- CoFe$_5$Ni$_4$ in C2/m: PET-OMat-S (machine-learned potential) (remark: without LO-TO splitting) highest optical phonon frequency at Γ 283 cm⁻¹
- Al$_3$AsSb$_2$ in P3m1: PET-OMAD-S (machine-learned potential) (remark: without LO-TO splitting) highest optical phonon frequency at Γ 346 cm⁻¹